formula, case, method, remark, enthalpy of mixing from the two-dimensional end members SnS₂ and NbS₂ of the same structure type [meV atom⁻¹]
NbSn₃S₈, freestanding sheet, DFT-r2SCAN, doubtful: the cell and its end members may not have kept one structure, 60.93